crystal & space group & system & functional & remark & result \\
\hline
(010) CrFeAs$_{2}$ surface & Pmc2$_{1}$, no. 26 & 12.1 Å thin film & PBEsol & - & near-Fermi-level density of states (DOS, window half-width ≈ 0.2 eV) 0.778 states/eV per atom; electron spin polarization in an energy window around E$_{F}$ -24.86 %; highest spin magnetic moment among all atomic sites 2.061 μ_B \\
(0001) Mg$_{3}$Au surface & P6$_{3}$/mmc, no. 194 & 17.0 Å thin film & PBE+D3(BJ) & doubtful & near-Fermi-level density of states (DOS, window half-width ≈ 0.2 eV) 0.348 states/eV per atom \\
RuIr & - & (0001) film, about 9 Å thick ({0001} on the underlying hexagonal axes), with Rh for the outermost Ir & PBEsol & - & near-Fermi-level density of states (DOS, window half-width ≈ 0.2 eV) 1.206 states/eV per atom \\
(110) HfPdBi surface & I4mm, no. 107 & 14.3 Å thin film & PBE & - & near-Fermi-level density of states (DOS, window half-width ≈ 0.2 eV) 0.726 states/eV per atom \\
NaIn & Pm-3m & (110) surface, 8.0 Å film & PBE & - & near-Fermi-level density of states (DOS, window half-width ≈ 0.2 eV) 0.679 states/eV per atom \\
Ge & P6$_{3}$/mmc, no. 194 & - & PBEsol & - & near-Fermi-level density of states (DOS, window half-width ≈ 0.2 eV) 0.441 states/eV per atom; mean Fermi speed 12.49 10⁵ m/s \\
InBi & - & (100) thin film, around 12 angstroms thick, outermost bismuth swapped out for phosphorus & WC & doubtful & near-Fermi-level density of states (DOS, window half-width ≈ 0.2 eV) 0.256 states/eV per atom \\
(11$\bar{2}$0) Li$_{3}$InGa surface & R3m, no. 160 & 9.2 Å thin film & PBE & doubtful & near-Fermi-level density of states (DOS, window half-width ≈ 0.2 eV) 0.304 states/eV per atom \\
(100) LuRu$_{2}$Si$_{2}$ surface & I4/mmm, no. 139 & 6.2 Å thin film & PBE & - & near-Fermi-level density of states (DOS, window half-width ≈ 0.2 eV) 0.692 states/eV per atom \\
(10$\bar{1}$0) Ta$_{2}$GaC MAX phase surface & P6$_{3}$/mmc, no. 194 & 10.7 Å thin film & PBEsol & - & near-Fermi-level density of states (DOS, window half-width ≈ 0.2 eV) 0.488 states/eV per atom \\
Lu$_{2}$Pd$_{2}$In & - & (100) thin film, thickness ≈ 8 Å, indices referred to the ordered cell & PBEsol & doubtful & near-Fermi-level density of states (DOS, window half-width ≈ 0.2 eV) 0.670 states/eV per atom \\
Cu & - & (0001) thin film, around 10 angstroms thick, outermost copper swapped out for gold & PBEsol & - & near-Fermi-level density of states (DOS, window half-width ≈ 0.2 eV) 0.308 states/eV per atom \\